Calculations on a Zn atom (bonded to 4 O; 3.38 Å from the defect) at an O vacancy holding one H (charge +1; as H on metal; the missing O was bonded to 1 Ga and 3 Zn; nearest metals Ga at 1.7 Å, Zn at 2.0 Å, Zn at 2.3 Å, Zn at 2.4 Å and Zn at 3.4 Å) in amorphous Ga-Zn oxide (Ga:Zn = 1:5) with LAK on r²SCAN geometries (remark: such values missed their lab check; a learned potential made the glass) yield a nuclear quadrupole coupling constant C_Q of ⁶⁷Zn of -13.8 MHz. With r²SCAN+rVV10, we obtain for one Ar atom in a-Na2Si2O5 (guest stationary in the most stable position of one cell, its centre 2.26 Å from the nearest atom of the empty glass, nearest guest–host pair Ar–Na at 2.73 Å) (remark: a learned potential made the glass; bonds of the glass change) a largest harmonic wavenumber of the guest species with the host immobilized of 150 cm⁻¹, a 2nd highest guest harmonic frequency in the frozen-host approximation of 100 cm⁻¹ and a 3rd highest harmonic normal-mode frequency of the gas species with the glass network fixed of 50 cm⁻¹.